compound & case & theory & remark & shortest adsorbate-to-substrate I–Mo bond distance [Å] & d(I–H) in the adsorbate [Å] \\
\hline
HI adsorbate on molybdenum (110) with ethylbenzene preadsorbed at an areal density of 1.7 nm⁻² & 1.75 nm² cell, PhEt: ethylbenzene & rev-vdW-DF2 & the search may have missed a lower arrangement of the layer & 2.81 & 1.84 \\